Relaxed structures from a DFT study of the gas-phase protolysis W(CH3)6 + HBr → W(CH3)5Br + CH4

They can include metastable forms and fragments. Learned potentials proposed many of the starting structures.

A free molecule (1 Br, 5 C, 15 H and 1 W atoms, singlet), relaxed in ωB97X-D3(BJ):
22
pbc="F F F"
W 0.249 0.287 0.267
Br 1.187 1.792 1.988
C 2.076 -0.798 0.252
H 2.174 -1.493 -0.594
H 2.216 -1.352 1.193
H 2.872 -0.037 0.189
C -1.386 0.257 1.669
H -0.977 -0.148 2.61
H -2.251 -0.342 1.363
H -1.707 1.294 1.859
C -0.375 -1.775 0.064
H -1.454 -1.961 0.115
H -0.013 -2.122 -0.92
H 0.129 -2.379 0.836
C 0.875 1.616 -1.262
H 0.963 1.058 -2.209
H 1.877 1.967 -0.968
H 0.231 2.492 -1.419
C -1.452 0.364 -1.071
H -1.796 1.413 -1.031
H -2.298 -0.288 -0.825
H -1.138 0.154 -2.106
